DFT results

Calculations on the rock-salt TbAs (100)/InSe (0001) (P63/mmc) contact with r2SCAN+rVV10 with HSE06 band edges (remark: this method failed a lab check: a barrier's change between two metals on one substrate; 4f levels left out) yield an electron injection barrier of -0.365 eV and a hole injection barrier of 1.49 eV. With r2SCAN+rVV10 with HSE06 band edges, we obtain for Fm-3m Pt(100) on Pnma Sb2Se3(100) (remark: this method failed a lab check: a barrier's change between two metals on one substrate) an electron injection barrier of 1.12 eV and a hole injection barrier of 0.221 eV. With r2SCAN with HSE06 band edges, we obtain for a NiAl/GaSb (100) Schottky junction (remark: this method failed a lab check: a barrier's change between two contacts on one III–V crystal; this method failed a lab check: a barrier's change between two nitrides or other such compounds on Si or Ge) an electron injection barrier of 0.392 eV and a hole injection barrier of 0.145 eV. Calculations on the B2 ErMg (110)/chalcopyrite CuAlTe2 (110) contact with r2SCAN+rVV10 with HSE06 band edges (remark: this method failed a lab check: a barrier's change between two metals on one substrate; 4f levels left out) yield an electron injection barrier of 0.918 eV and a hole injection barrier of 1.19 eV. With r2SCAN+rVV10 with HSE06 band edges, we obtain for Fm-3m Al(110) on R3c BiAlO3(11-20) (remark: this method failed a lab check: a barrier's change between two metals on one substrate) an electron injection barrier of -0.0167 eV and a hole injection barrier of 3.70 eV. With r2SCAN+rVV10 with HSE06 band edges, we obtain for 1L-GaSe/Ni (111) (remark: this method failed a lab check: a barrier's change between two contacts, against spectra) an electron injection barrier of 0.893 eV and a hole injection barrier of 2.09 eV. Calculations on 1L-MoSSe (S side down)/TiN (110) with r2SCAN+rVV10 with HSE06 band edges (remark: this method failed a lab check: a barrier's change between two contacts, against spectra) yield an electron injection barrier of 0.299 eV and a hole injection barrier of 1.65 eV. With r2SCAN+rVV10 with HSE06 band edges, we obtain for the hexagonal Re (0001)/trigonal Er2O2Se (0001) contact (remark: this method failed a lab check: a barrier's change between two metals on one substrate; 4f levels left out) an electron injection barrier of 1.61 eV and a hole injection barrier of 1.37 eV. Calculations on monolayer PdSe2 on Al(111) with r2SCAN+rVV10 with HSE06 band edges (remark: the sheet didn't stay whole; this method failed a lab check: a barrier's change between two contacts, against spectra) yield an electron injection barrier of 0.870 eV and a hole injection barrier of 1.37 eV. Calculations on the hexagonal Nb3Te4 (11-20)/trigonal InSiTe3 (0001) contact with r2SCAN+rVV10 with HSE06 band edges (remark: this method failed a lab check: a barrier's change between two metals on one substrate) yield an electron injection barrier of 0.0831 eV and a hole injection barrier of 0.790 eV. Calculations on P63/mmc Sr(10-10) on P-3m1 CaMg2Bi2(10-11) with r2SCAN+rVV10 with HSE06 band edges (remark: this method failed a lab check: a barrier's change between two metals on one substrate) yield an electron injection barrier of 0.258 eV. With r2SCAN+rVV10 with HSE06 band edges, we obtain for the CsCl-type SmRh (110)/cubic InAs (110) contact (remark: this method failed a lab check: a barrier's change between two metals on one substrate; 4f levels left out) an electron injection barrier of -0.594 eV and a hole injection barrier of 0.885 eV. With r2SCAN+rVV10 with HSE06 band edges, we obtain for LiGaO2 (010) (β-NaFeO2 type) covered by Ni (001) an electron injection barrier of 1.61 eV. With r2SCAN with HSE06 band edges, we obtain for a Sr5Si3/SiGe (110) Schottky junction an electron injection barrier of 0.770 eV and a hole injection barrier of 0.265 eV. With r2SCAN+rVV10 with HSE06 band edges, we obtain for monolayer PtSe2 on PtTe2 (remark: this method failed a lab check: a barrier's change between two contacts, against spectra) an electron injection barrier of 0.531 eV and a hole injection barrier of 1.21 eV. With r2SCAN+rVV10 with HSE06 band edges, we obtain for Fm-3m Al(111) on Pnna BiNbO4(100), fit 2 (remark: this method failed a lab check: a barrier's change between two metals on one substrate) an electron injection barrier of 1.12 eV and a hole injection barrier of 3.02 eV.